Simulation summary

With PET-MAD-S 1.6 (machine-learned potential), we obtain for Ga2AlIn3N3Sb3 [P31m] a G_Hill of 31.06 GPa, a polycrystalline Young's modulus (Hill) of 81.22 GPa, an elastic tensor component C11 of 106.3 GPa, an elastic tensor component C12 of 49.05 GPa, an elastic tensor component C13 of 46.28 GPa and an elastic tensor component C33 of 141.0 GPa.
With PET-OMAD-S (machine-learned potential), we obtain for Nb3MoAs6 [Cm] (at 12 GPa) a mean atomic volume of 16.5 Å³/atom.
Calculations on CoCs2SeSF [Cm] (uniaxial strain ε = +2% along [11-20]) with r²SCAN yield a hole conductivity effective mass (directional harmonic mean) of 2.412 m0, a strain energy of 1.966 meV atom⁻¹ and a uniaxial tensile stress (negative in compression) of 1.348 GPa.
With GGA-PBEsol, we obtain for HfBi2Cu2O4SeS [Cmcm] a formation energy of -1.49 eV per atom.
With DFT-LDA, we obtain for Sc5PSe4 [I4/m] (under an applied pressure of 8 GPa) a D(E) averaged from about 0.2 eV below to about 0.2 eV above E_F of 0.487 states/eV per atom.
With M08-SO, we obtain for CaSnO3 [R-3] (+2.25% shear strain between [1-100] and [11-20]) a calculated E_g^dir of 7.642 eV and a median ħω of optical transitions of 13.72 eV.
With r²SCAN+rVV10, we obtain for CrMgRbCsH6 [P3m1] (moments aligned ferromagnetically) a formation energy of -0.27 eV per atom.
With MACE-MPA-0 (machine-learned potential), we obtain for WGe2 [I4/mmm] ((110) biaxial strain, ε = +2.4%) a strain energy of 21.06 meV atom⁻¹ and a mean in-plane normal stress in the tension-positive convention of 8.385 GPa.